We ran DFT (LDA) on tetragonal VCu [P4/nmm] (under an applied pressure of 16 GPa) and found that its density of electronic states g(E) within roughly 0.2 eV on either side of the Fermi level is 1.032 states/eV per atom and its average Fermi velocity is 2.546 10⁵ m/s. When Pt2Se3Te [P3m1] (+2% uniaxial strain along [1-100], other dimensions held) is calculated with r2SCAN+rVV10, the density of electronic states g(E) within roughly 0.2 eV on either side of the Fermi level is 0.266 states/eV per atom. We ran DFT (PBEsol) on rhombohedral Nb<sub>2</sub>CoIr<sub>3</sub> [R-3m] and found that its density of electronic states g(E) within roughly 0.2 eV on either side of the Fermi level is 1.340 states/eV per atom, its spin polarization near the Fermi level is -7.92 %, its VRH shear modulus G is 131.7 GPa, its E<sub>VRH</sub> is 343.6 GPa, its second-order elastic constant C<sub>11</sub> is 497.9 GPa and its second-order elastic constant C<sub>12</sub> is 207.7 GPa. We ran r2SCAN-L on trigonal Ti<sub>2</sub>C [P-3m1] and found that its density of electronic states g(E) within roughly 0.2 eV on either side of the Fermi level is 0.776 states/eV per atom. We ran HISS on tetragonal SrAgGe<sub>3</sub> [I4mm] and found that its density of electronic states g(E) within roughly 0.2 eV on either side of the Fermi level is 0.199 states/eV per atom. We ran r2SCAN+SOC on TiNi4Pt [F-43m] and found that its density of electronic states g(E) within roughly 0.2 eV on either side of the Fermi level is 0.920 states/eV per atom. When orthorhombic ZrPtPdZn [Imm2] (using the ZrPtNiZn cell parameters) is calculated with PBEsol+SOC, the density of electronic states g(E) within roughly 0.2 eV on either side of the Fermi level is 0.554 states/eV per atom. When cubic Ta<sub>3</sub>Ir [Pm-3n] is calculated with DFT (LDA), the density of electronic states g(E) within roughly 0.2 eV on either side of the Fermi level is 0.454 states/eV per atom. We ran DFT (r2SCAN) on tetragonal TaAuAl [P4/nmm] and found that its density of electronic states g(E) within roughly 0.2 eV on either side of the Fermi level is 0.438 states/eV per atom, its direction-averaged Drude plasma frequency is 4.697 eV, its ω<sub>p</sub> (basal plane) is 5.370 eV, its c-axis unscreened plasma energy is 2.915 eV, its (ρλ)_avg over directions is 13.60 10⁻¹⁶ Ω m² and its resistivity–mean free path product in the basal plane is 10.45 10⁻¹⁶ Ω m². When orthorhombic WAu<sub>5</sub> [Cmmm] is calculated with DFT (r2SCAN), the density of electronic states g(E) within roughly 0.2 eV on either side of the Fermi level is 0.701 states/eV per atom. We ran WC on orthorhombic MnCo [Pmma] (+1% biaxial strain in (001), no Poisson relaxation) and found that its density of electronic states g(E) within roughly 0.2 eV on either side of the Fermi level is 1.022 states/eV per atom and its average Fermi velocity is 2.722 10⁵ m/s. We ran hybrid DFT (HSE06) on PtCu3 [Cmmm] and found that its density of electronic states g(E) within roughly 0.2 eV on either side of the Fermi level is 0.213 states/eV per atom and its average Fermi velocity is 10.54 10⁵ m/s. We ran HISS on orthorhombic Ti<sub>4</sub>ZnCoN<sub>2</sub> [Amm2] (+2.4% equibiaxial strain in (010)) and found that its density of electronic states g(E) within roughly 0.2 eV on either side of the Fermi level is 0.354 states/eV per atom, its E<sub>strain</sub> is 18.03 meV per atom and its mean biaxial stress (tension positive) is 9.839 GPa. When orthorhombic Cu<sub>2</sub>HgSnSe<sub>2</sub>Te<sub>2</sub> [Fmm2] (uniaxial [010] strain of +1%) is calculated with v2-sregTM, the density of electronic states g(E) within roughly 0.2 eV on either side of the Fermi level is 0.094 states/eV per atom. When tetragonal CaAlNbIr<sub>2</sub> [I-4m2] is calculated with r2SCAN-L, the density of electronic states g(E) within roughly 0.2 eV on either side of the Fermi level is 0.802 states/eV per atom. When trigonal SiGe<sub>4</sub>C [P3m1] (uniaxial [1-100] strain of +0.75%) is calculated with r2SCAN+SOC, the density of electronic states g(E) within roughly 0.2 eV on either side of the Fermi level is 0.071 states/eV per atom, the E<sub>strain</sub> is 0.445 meV per atom and the tension-positive uniaxial stress is 1.051 GPa. When monoclinic HfSnS<sub>2</sub>Se<sub>2</sub> [C2/m] is calculated with DFT (PBEsol), the density of electronic states g(E) within roughly 0.2 eV on either side of the Fermi level is 0.183 states/eV per atom. When cubic TaRu<sub>3</sub>B [Pm-3m] is calculated with r2SCAN+rVV10, the density of electronic states g(E) within roughly 0.2 eV on either side of the Fermi level is 0.253 states/eV per atom. We ran DFT (r2SCAN) on tetragonal TaNbRu<sub>4</sub>Ir<sub>2</sub> [I4/mmm] and found that its density of electronic states g(E) within roughly 0.2 eV on either side of the Fermi level is 0.902 states/eV per atom. When monoclinic NbVB<sub>8</sub> [C2/m] is calculated with LDA+SOC, the density of electronic states g(E) within roughly 0.2 eV on either side of the Fermi level is 0.326 states/eV per atom. We ran DFT (r2SCAN) on trigonal AuIn<sub>2</sub>SnBi [P3m1] and found that its density of electronic states g(E) within roughly 0.2 eV on either side of the Fermi level is 0.461 states/eV per atom. We ran hybrid DFT (HSE06) on MnBi2 [Pnnm] (on the lattice of MnSb2) (remark: doubtful: it relaxed to a cell whose proportions differ from the given one's by over 8%) and found that its density of electronic states g(E) within roughly 0.2 eV on either side of the Fermi level is 0.290 states/eV per atom, its spin polarization near the Fermi level is 21.08 % and its maximum local spin moment is 4.486 Bohr magnetons. We ran DFT (r2SCAN) on cubic Ba<sub>3</sub>InO [Pm-3m] and found that its density of electronic states g(E) within roughly 0.2 eV on either side of the Fermi level is 0.938 states/eV per atom, its VRH shear modulus G is 15.98 GPa, its E<sub>VRH</sub> is 41.65 GPa, its second-order elastic constant C<sub>11</sub> is 52.32 GPa, its second-order elastic constant C<sub>12</sub> is 26.87 GPa and its second-order elastic constant C<sub>44</sub> is 18.60 GPa. When LiRh2Al [Fm-3m] (on the lattice of MnRh2Al) is calculated with hybrid DFT (HSE06), the density of electronic states g(E) within roughly 0.2 eV on either side of the Fermi level is 0.413 states/eV per atom and the average Fermi velocity is 8.499 10⁵ m/s. When rhombohedral Ga<sub>4</sub>AsBi<sub>3</sub> [R3m] is calculated with DFT (PBEsol), the density of electronic states g(E) within roughly 0.2 eV on either side of the Fermi level is 0.113 states/eV per atom. When orthorhombic V<sub>2</sub>Al [Fmmm] is calculated with hybrid DFT (HSE06), the density of electronic states g(E) within roughly 0.2 eV on either side of the Fermi level is 0.496 states/eV per atom and the average Fermi velocity is 4.691 10⁵ m/s. When ReNi8 [I4/mmm] is calculated with hybrid DFT (HSE06), the density of electronic states g(E) within roughly 0.2 eV on either side of the Fermi level is 0.551 states/eV per atom. When rhombohedral Ni3Se2 [R32] is calculated with LAK, the density of electronic states g(E) within roughly 0.2 eV on either side of the Fermi level is 0.423 states/eV per atom. We ran DFT (LDA) on trigonal AuCuCoSn [P3m1] (under an applied pressure of 5 GPa) and found that its density of electronic states g(E) within roughly 0.2 eV on either side of the Fermi level is 0.604 states/eV per atom and its average Fermi velocity is 3.700 10⁵ m/s. We ran HISS on A15 Nb<sub>3</sub>Au (-1.5% equibiaxial strain in (111)) and found that its density of electronic states g(E) within roughly 0.2 eV on either side of the Fermi level is 1.124 states/eV per atom, its E<sub>strain</sub> is 5.086 meV per atom and its mean biaxial stress (tension positive) is -3.188 GPa. When tetragonal HfRuCuSi<sub>2</sub> [I-4m2] is calculated with HISS, the density of electronic states g(E) within roughly 0.2 eV on either side of the Fermi level is 0.516 states/eV per atom. When orthorhombic MnPtNi<sub>4</sub> [Cmmm] (uniaxial [100] strain of +1.5%) is calculated with DFT (r2SCAN), the density of electronic states g(E) within roughly 0.2 eV on either side of the Fermi level is 0.722 states/eV per atom, the spin polarization near the Fermi level is -50.14 %, the maximum local spin moment is 3.817 Bohr magnetons, the E<sub>strain</sub> is 1.343 meV per atom and the tension-positive uniaxial stress is 2.455 GPa.